Task: estimate the PBEsol result for Si: the Si(001) surface with 2 Br and 1 H added, and 2 Si removed, structure 27df1b.
Answer: energy from the start 0.41 eV